First-principles data

Crystal & System & Theory & Remark & E$_{B}$(Zn 2p3/2) (adsorbate-free surface E$_{vac}$ = 0, calibrated to one experimental line) [eV] \\
\hline
clean surface of InGaZnO$_{4}$ in the amorphous phase & surface Zn atom (bonded to 3 O, and to C and Zn of the adsorbate; 1.4 Å below the adsorbate-free surface's top heavy atom) beside intact adsorbed ZnEt2, adsorbed at a surface density of 0.86 × 10¹⁴ per cm² & r2SCAN ΔSCF on r2SCAN+rVV10 geometries & its lab check passed, but had no case like this; one small patch, and a learned potential made the glass; its calibration, in a metal, may not carry over; at best metastable, as a reacted form is lower & 1027.38 \\